We ran r²SCAN on TeTm8 in P-62m (remark: 4f levels left out) and found that its calculated band gap is 0.00 eV.
When MgIn14TcO24 in P1 is calculated with HSE06, the calculated band gap is 2.18 eV.